First-principles data

## aluminum atom replacing molybdenum next to a missing sulfur atom in a free-standing 2H-MoS₂ monolayer
r²SCAN+rVV10 + SOC results
remark: such values missed their lab check
(1-/2-) CTL above the VBM: 2.15 eV
(1-/2-) CTL below the CBM: -0.42 eV
CTL (-1/-2) w.r.t. vacuum: -3.98 eV

## HfZrO4 [Pc], N on O's site next to Si on Hf's site, polar orthorhombic phase, Hf and Zr in alternate (001) planes, charge +3, on the O site with 2 Hf at 2.04 to 2.13 Å and 1 Zr at 2.17 Å, atom: O with 1 N at 1.47 Å, 1 Hf at 2.12 Å and 1 Zr at 2.35 Å, 1.5 Å from the defect
PBEsol ΔSCF on r²SCAN geometries results
remark: such values missed their lab check
O 1s BE shift referenced to the same crystallographic site in the pristine host: 2.15 eV
O 1s XPS chemical shift vs. the mean of all oxygen sites in the defect-free crystal: 1.93 eV

## MgO, Pb substituting for Mg, charge +2
DFT-r2SCAN results
mean QTAIM charge q(O) of 6 atoms 2.1 Å from the centre of the defect: -1.48 e
mean QTAIM charge q(Mg) of 9 atoms 3.1 Å from the centre of the defect: 1.67 e

## 3C-SiC [F-43m], Sn on C's site, charge +3, 3 unpaired electrons, no free-carrier scattering, 1e20 defects/cm³
PBEsol (partly with r²SCAN force constants) + T-matrix and Boltzmann transport results
remark: the same calculation in r2SCAN missed its lab check on dopants that give free carriers; the defect's scattering is probably a little low; leaves out scattering by the defect's spin or reorientation; from a small supercell, whose images affect the defect strongly
average phonon-defect scattering rate at 2 THz due to force-constant changes only: 0.38 ns⁻¹
average phonon-defect scattering rate at 3 THz due to force-constant changes only: 2.0 ns⁻¹
average phonon-defect scattering rate at 4 THz due to force-constant changes only: 8.4 ns⁻¹
average phonon-defect scattering rate at 6 THz due to force-constant changes only: 240 ns⁻¹
average phonon-defect scattering rate at 8 THz due to force-constant changes only: 170 ns⁻¹
average phonon-defect scattering rate at 12 THz due to force-constant changes only: 140 ns⁻¹